Computed values

Task: estimate the transition-state theory on rev-vdW-DF2//r²SCAN+rVV10 result for the etch step (*Si)(*SiH)2SiH + H2(g) → (*Si)(*SiH)SiH2 + *SiH2 (H2 breaking the Si-Si chain bond) on hydrogen-terminated silicon (110) with one Si-H bond per top-layer atom (cell area 1.25 nm²) (remark: r2SCAN+rVV10 missed its lab check on barriers).
Answer: base-10 logarithm of the reaction rate in s⁻¹ per unoccupied site, starting from the gaseous reactant at 1 Torr and 25 °C -42.7, base-10 logarithm of the reaction rate in s⁻¹ per unoccupied site, starting from the gaseous reactant at 1 Torr and 250 °C -22.5 and base-10 logarithm of the reaction rate in s⁻¹ per unoccupied site, starting from the gaseous reactant at 1 Torr and 600 °C -11.7